Simulation summary

Nb4VGa3 intermetallic (space group I4/mcm) by r²SCAN => formation energy from the elements -0.40 eV atom⁻¹
Pb4SnSeTe4 (space group I4mm) by r2SCAN+SOC (remark: doubtful: it includes the strain energy of another functional's geometry) => formation energy from the elements -0.40 eV atom⁻¹
tin mercury sulfide Sn2HgS3 (space group I4/mmm) by r2SCAN+SOC (remark: doubtful: it includes the strain energy of another functional's geometry) => formation energy from the elements -0.30 eV atom⁻¹
ordered Li4OBr0.5Cl1.5 (space group Amm2) by r²SCAN => formation energy from the elements -2.02 eV atom⁻¹
lanthanum bismuth selenide La3Bi2Se (space group P-3m1) by r²SCAN => formation energy from the elements -1.61 eV atom⁻¹
BaSrNiO4 (space group Cmcm) by PBEsol => formation energy from the elements -2.00 eV atom⁻¹
CaLaAsSe (space group R3m) by SevenNet-l3i5 (machine-learned potential) => formation energy from the elements -1.77 eV atom⁻¹
barium aluminum oxide BaAl4O7 (space group P63/m) by PBEsol => formation energy from the elements -3.10 eV atom⁻¹